Calculated properties

Within r2SCAN on HSE06 geometries, Y on Ge's site in rutile GeO2 (P42/mnm) (charge +1, spin 1, about C2v symmetry, nucleus: Y with 8 O at 2.04 to 2.85 Å, part of the defect, 2.32 Å from the atom with the most spin) is found to have a net unpaired spin inside the atomic Voronoi polyhedron of -0.010 electrons.

Interstitial Pt (Pt(i)) in 4H-SiC (4H polytype, charge -1, spin 1/2, about C1 symmetry, nucleus: Si with 4 C at 1.84 to 1.89 Å, 2.98 Å from the atom with the most spin) was studied in DD-PBE0 on HSE06 geometries, where its net unpaired spin inside the atomic Voronoi polyhedron equals 0.015 electrons.

The Pt–Na complex (Pt(Si)–Na(i)) in Si (charge 0, spin 1/2, about C1 symmetry, nucleus: Si with 1 Pt at 2.32 Å and 3 Si at 2.33 to 2.38 Å, 2.32 Å from the atom with the most spin) was studied in PBEsol on HSE06 geometries (remark: the ground state is unsure), where its net unpaired spin inside the atomic Voronoi polyhedron equals 0.084 electrons.

Y on Zr's site next to interstitial H in HfZrO4 (Pc) (polar orthorhombic phase, Hf and Zr in alternate (001) planes, charge +1, spin 1/2, about C1 symmetry, nucleus: Y with 8 O at 2.14 to 3.02 Å and 1 H at 2.74 Å, part of the defect, 2.4 Å from the atom with the most spin) was studied in HSE (remark: a lower, rearranged state exists), where its net unpaired spin inside the atomic Voronoi polyhedron equals -0.001 electrons and its d contribution to the site's PAW-sphere spin magnetisation equals -0.002 electrons.

Within HSE, the B–Si complex (B(C)–Si(C)) in diamond (C) (charge 0, spin 1/2, about C3v symmetry, nucleus: Si with 3 C at 1.73 Å and 1 B at 1.83 Å, part of the defect, 1.83 Å from the atom with the most spin) is found to have a net unpaired spin inside the atomic Voronoi polyhedron of 0.192 electrons, a local s-channel spin population (PAW-sphere projection) of 0.019 electrons, a l = 1 component of the spin population in the atom's PAW sphere of 0.144 electrons and a d contribution to the site's PAW-sphere spin magnetisation of 0.021 electrons.

Within DD-PBE0 on HSE06 geometries, interstitial vanadium in Ge (at the measured lattice, charge +1, spin 2, about Td symmetry, nucleus: Ge with 4 Ge at 2.45 to 2.51 Å and 1 V at 2.85 Å, 2.85 Å from the atom with the most spin, mean of 6 alike) (remark: a mean over unlike nuclei or directions) is found to have a net unpaired spin inside the atomic Voronoi polyhedron of 0.071 electrons.

The P–vacancy complex (P(Si)–V(O)) in zircon (ZrSiO4) (charge 0, spin 1/2, about Cs symmetry, nucleus: P with 3 O at 1.60 to 1.63 Å, part of the defect, 3.08 Å from the atom with the most spin) was studied in PBEsol on HSE06 geometries, where its net unpaired spin inside the atomic Voronoi polyhedron equals 0.104 electrons.

Within PBEsol on HSE06 geometries, an Au-for-Si substitution (Au(Si)) in zinc-blende SiGe (an ordered alloy, charge +1, spin 1, about C1 symmetry, nucleus: Si with 4 Ge at 2.38 to 2.42 Å, 3.98 Å from the atom with the most spin) (remark: the ground state is unsure) is found to have a net unpaired spin inside the atomic Voronoi polyhedron of 0.028 electrons.